According to HISS, interstitial H near the interface of orthorhombic HfO2(100) on amorphous Al2O3 (3.5 Å into the amorphous Al2O3 from interface 1, bonded to 1 O at charge +1, bonded to 2 Al at charge -1) (remark: one site in one model; a metastable level in HSE06; the same calculation in HSE06 missed its lab check) has a transition level above valence band of orthorhombic HfO2 (0/-1) of 3.06 eV.
According to PBE0-D3(BJ)/SMD//B3LYP-D4, Si-C bond cleavage of the SiF3-CH2OH cluster by the HF2⁻ anion in aqueous solution (pristine or plasma-exposed low-k film model) (3 further explicit waters, etchant at 1 mol/L, associative path) (remark: this method missed its lab check) has a Gibbs energy barrier at 25 °C (largest rise from the reactants or any minimum reached first) of 112.5 kJ/mol and a log10 of the Eyring rate per bond in s⁻¹ (25 °C, 1 mol/L of etchant) of -6.9.
At the r²SCAN+rVV10 level, the band of the Si-O stretch of OH bonded to Si (the higher in wavenumber of 2 such; one mode per cell) at the reacting site after the step O-H* + O-Hf(OH)3* → (O)2Hf(OH)2* + H2O (earlier: HfCl4 binds at O-H and loses Cl as HCl, then H2O replaces the grafted group's Cl with OH, releasing HCl (three times)) on amorphous SiO2 surface model (OH coverage = 4.1 nm⁻²) (1.5 nm² cell) (remark: such values missed their lab check in r2SCAN+rVV10; one small patch, and a learned potential made the glass; the product may have lower forms) shows a harmonic wavenumber of 1062 cm-1 and a harmonic wavenumber with D in place of H of 1022 cm-1.
According to RPBE ΔSCF on r²SCAN+rVV10 geometries, a surface Co atom (bonded to 7 Si, and to Al of the adsorbate; 0.5 Å below the adsorbate-free surface's top heavy atom) beside reacted AlMeCl2 (split into AlCl2 (on Co) and CH3 (on Si)) on Si-terminated bare CoSi2(111) surface (outermost trilayer Si-Co-Si) (coverage 0.91 per nm²) (remark: its lab check passed, but had no case like this; its calibration, in a metal, may not carry over; other products may be lower) has a core-level Co 2p3/2 binding energy (from the Fermi level, calibrated to one measured line) of 778.54 eV.
At the B3LYP-D4/C-PCM level, the first intermediate in the aqueous cleavage of the Ge-Ge bond of GeH2(OH)-GeH3 (a cluster model of germanium) by NH2O⁻ (3 further explicit waters, etchant at 1 mol/L, associative path; at this point: adduct) shows a Ge-Ge distance (bond to the leaving group) of 2.440 Å.
According to r2SCAN, Sn diffusion in the Ru bulk (remark: this method missed its lab check) has a migration barrier of the pair of substitutional Sn and a vacancy on Ru sites of 2.53 eV.
According to r²SCAN ΔSCF on HSE06 geometries, a Ga atom (bonded to 2 O at 1.83 to 1.85 Å and 2 N at 1.87 to 1.99 Å; bonded to the added N; 1.0 Å into the amorphous InGa3Zn2O8 from the interface) at an O vacancy with 2 N in place of 2 O beside it (charge 0; 0.2 Å into the amorphous InGa3Zn2O8 from the interface) in a stack of a-HfO2/a-InGa3Zn2O8 stack (remark: atoms' shifts narrowly missed their lab check; one small model of the interface; includes a wider rearrangement of the stack; atoms move off their sites) has a core-level Ga 2p binding-energy shift (relative to the same atom without the defect) of -0.42 eV.
At the PBEsol on HSE06 geometries level, a substitutional aluminum impurity at the zinc site paired with a substitutional lithium impurity at the zinc site in InGaZnO4 in P2/m (Ga and Zn ordered in rows, charge +1, spin 1/2, about C1 symmetry, nucleus: O with 2 Ga at 1.85 to 2.12 Å and 2 Zn at 2.06 to 2.08 Å, 2.6 Å from the atom with the most spin) shows an isotropic ¹⁷O hyperfine coupling a of -2.31 MHz, an axial ¹⁷O hyperfine coupling b (A∥ = a + 2b) of -15.3 MHz, a quadrupole coupling eQVzz/h of ¹⁷O of -2.99 MHz and a net spin on the atom (in its Voronoi cell) of 0.091 electrons.